First-principles data

Crystal  Symmetry  Case  Functional  Result
SrSnTi2O6  R3  pressure: 4 GPa  SevenNet-l3i5 (machine-learned potential)  volume 13.7 Å3/atom
WGe2  I4/mmm  biaxially strained by +2.4% in the (110) plane  MACE-MPA-0 (machine-learned potential)  E_strained − E_unstrained 21.06 meV/atom; half-trace of the in-plane stress tensor (compression negative) 8.385 GPa